{"compound": "bixbyite indium(III) oxide", "space_group": "Ia-3, No. 206", "system": "molybdenum-for-indium substitution paired with a fluorine interstitial defect, charge +1, spin 1/2, on the In site with 6 O at a mean 2.19 Å, about C1 symmetry, nucleus: In with 6 O at 2.11 to 2.27 Å, 3.39 Å from the atom with the most spin", "method": "r2SCAN on HSE06 geometries", "C_Q(¹¹⁵In) [MHz]": 117, "net spin within the atom's Voronoi cell [electrons]": 0.006}